| Crystal | Space group | System | Functional | Remark | Result |
|---|---|---|---|---|---|
| α-quartz silicon(IV) oxide | - | complex of an Al-on-Si substitution and Cu in an interstitial position, charge +1, spin 1/2, about C1 symmetry, nucleus: Si with 4 O at 1.59 to 1.64 Å, 2.8 Å from the atom with the most spin | HSE06 | - | net spin on the atom (in its Voronoi cell) 0.002 electrons; net d spin on the atom (in its PAW sphere) 0.001 electrons |
| sinoite (disilicon dinitride oxide) | - | complex of a F-on-O substitution and a Si monovacancy, charge -2, spin 1/2, about C1 symmetry, nucleus: Si with 3 N at 1.63 to 1.79 Å and 1 O at 1.66 Å, 4.46 Å from the atom with the most spin | PBEsol on HSE06 geometries | - | net spin on the atom (in its Voronoi cell) 0.009 electrons |
| 4H-carborundum | - | complex of a C-on-Si antisite defect and a Si monovacancy, 4H polytype, charge -1, spin 3/2, on the hexagonal site of Si and the quasi-cubic site of Si, about Cs symmetry, nucleus: C with 1 C at 1.69 Å and 3 Si at 1.93 to 1.94 Å, 2.73 Å from the atom with the most spin | r2SCAN on HSE06 geometries | - | net spin on the atom (in its Voronoi cell) 0.070 electrons |
| zinc-blende gallium monoarsenide | F$\bar{4}$3m | Ga monovacancy, charge -1, spin 1, about C3v symmetry, nucleus: Ga with 4 As at 2.46 to 2.48 Å, 2.46 Å from the atom with the most spin, mean of 6 alike | DD-PBE0 on HSE06 geometries | probably depends on the cell's size | net spin on the atom (in its Voronoi cell) 0.024 electrons |
| diamond cubic Si | Fd-3m | interstitial C next to interstitial O, charge +1, spin 1/2, about Cs symmetry, nucleus: Si with 1 C at 1.81 Å and 3 Si at 2.34 to 2.39 Å, 1.81 Å from the atom with the most spin | PBEsol on HSE06 geometries | sensitive to the k-mesh | net spin on the atom (in its Voronoi cell) 0.024 electrons |
| baddeleyite-type hafnium(IV) oxide | - | Co in an interstitial position, charge 0, spin 1/2, about C1 symmetry, nucleus: Hf with 7 O at 2.04 to 2.25 Å, 4.88 Å from the atom with the most spin | HSE06 | - | net spin on the atom (in its Voronoi cell) -0.008 electrons; net d spin on the atom (in its PAW sphere) -0.008 electrons |
| beta-Si3N4 | P63/m | As on N's site, charge -3, spin 1/2, on the N site with 3 Si at a mean 1.74 Å, about C1 symmetry, nucleus: Si with 3 N at 1.80 to 1.98 Å and 1 As at 2.28 Å, 2.28 Å from the atom with the most spin | r2SCAN on HSE06 geometries | this charge is never the stable one | net spin on the atom (in its Voronoi cell) 0.110 electrons |
| zinc-blende SiGe | - | Cu in an interstitial position, an ordered alloy, charge 0, spin 1/2, about Td symmetry, nucleus: Si with 4 Ge at 2.40 Å, 7.21 Å from the atom with the most spin, mean of 4 alike | r2SCAN on HSE06 geometries | probably depends on the cell's size | net spin on the atom (in its Voronoi cell) 0.003 electrons |
| indium gallium zinc oxide (InGaZnO$_{4}$) | P2/m | Pt-on-Ga substitution, Ga and Zn ordered in rows, charge +2, spin 1/2, about C1 symmetry, nucleus: In with 6 O at 2.13 to 2.25 Å, 3.68 Å from the atom with the most spin | PBEsol on HSE06 geometries | - | net spin on the atom (in its Voronoi cell) 0.000 electrons |
| alpha-aluminum(III) oxide | R$\bar{3}$c | complex of a Si-on-Al substitution and H in an interstitial position, charge -1, spin 1/2, about C3 symmetry, nucleus: Al with 6 O at 1.84 to 1.98 Å, 3.2 Å from the atom with the most spin, mean of 3 alike | DD-PBE0 on HSE06 geometries | - | net spin on the atom (in its Voronoi cell) 0.003 electrons |